Calculations on a Pbcn ZrO<sub>2</sub> (110) slab in vacuum (3 cation layers) (indexed on a 5.0 × 5.6 × 5.2 Å cell, bare) with r2SCAN+rVV10 (remark: not checked against measurements; the Pbcn crystal isn't quite a minimum; it may have no barrier to the lower form; only metastable) yield an average bond length d<sub>avg</sub> in cation layer 1 from the surface (mean of both sides of the slab) of 2.092 Å and an average bond length d<sub>avg</sub> in cation layer 2 from the surface (mean of both sides of the slab) of 2.125 Å.
Calculations on an unsupported 8-cation-layer HfO<sub>2</sub> (-101) slab cleaved from the monoclinic P21/c phase (with 1 × (O added as a peroxide) on each face per 35 Å² cell) with r2SCAN+rVV10 (remark: not checked against measurements) yield an average bond length d<sub>avg</sub> in cation layer 1 from the surface (mean of both sides of the slab) of 2.077 Å, an average bond length d<sub>avg</sub> in cation layer 2 from the surface (mean of both sides of the slab) of 2.125 Å, an average bond length d<sub>avg</sub> in cation layer 3 from the surface (mean of both sides of the slab) of 2.127 Å and an average bond length d<sub>avg</sub> in cation layer 4 from the surface (mean of both sides of the slab) of 2.125 Å.
With r2SCAN+rVV10, we obtain for an unsupported (001) nanosheet comprising 8 cationic layers of orthorhombic Pca21-Hf<sub>0.5</sub>Zr<sub>0.5</sub>O<sub>2</sub> (polar axis c, Hf and Zr in alternate planes, with 1 × (OH⁻ added on the positive face and H⁺ added on the negative face) per 26 Å² cell) (remark: not checked against measurements) a layer-averaged bond length for cation layer 1 (layer 1 at the positive polar face) of 2.086 Å, a layer-averaged bond length for cation layer 2 (layer 1 at the positive polar face) of 2.143 Å, a layer-averaged bond length for cation layer 3 (layer 1 at the positive polar face) of 2.140 Å, a layer-averaged bond length for cation layer 4 (layer 1 at the positive polar face) of 2.140 Å, a layer-averaged bond length for cation layer 5 (layer 1 at the positive polar face) of 2.140 Å and a layer-averaged bond length for cation layer 6 (layer 1 at the positive polar face) of 2.140 Å.